GGA-PBEsol predicts that Cd substituting for Ag in chalcopyrite AgInS2 in I-42d (1 in 8) has a substitution energy E_sub of -0.11 eV.